Pd substituting for Al at the (211) twin boundary in θ-CuAl2 (one solute atom per 0.74 nm²) was studied in RPBE (remark: not checked against measurements), where its ΔW_sep per solute atom (Rice-Wang), as-cleaved solute site, negative for embrittlement equals 0.48 eV. The La_{Hf}-C_{O} complex in monoclinic hafnia (at the O site with 4 Hf neighbors (average distance 2.20 Å), spin moment 1 μB in the -2 charge state and 0 μB in the -3 charge state, with the -3 charge state in a metastable structure) was studied in hybrid DFT (HSE06) (remark: the pair isn't bound at some charges), where its configuration-coordinate difference ΔQ between the q = -2 and q = -3 equilibrium geometries equals 2.79 amu^½ Å and its largest atom displacement on changing charge state, -2/-3 equals 0.11 Å. Within DFT (r2SCAN), an O atom (bonded to 2 Ga and 1 Zn; to 3 Ga without the defect; 3.07 Å from the defect) at interstitial H (charge +1; as a hydroxyl; nearest metals Ga at 2.2 Å, Ga at 2.4 Å, Ga at 2.6 Å, Ga at 3.1 Å and Zn at 3.3 Å) in a-Ga-Zn-O (cation ratio Ga:Zn = 2:1) (remark: such values missed their lab check; a learned potential made the glass) is found to have a NQCC C_Q for ¹⁷O of -4.74 MHz and a ηQ of 0.85. the aqueous half-reaction [VOF(OH)2] + H2O + e⁻ ⇌ [VOF(OH)2(H2O)]⁻ was studied in PBE0-D3(BJ)/SMD//B3LYP-D4 with 12 explicit outer waters (remark: the method's mean absolute error on like measurements is 0.19 V; a species often fell apart among outer waters), where its standard reduction potential vs. SHE equals 0.58 V.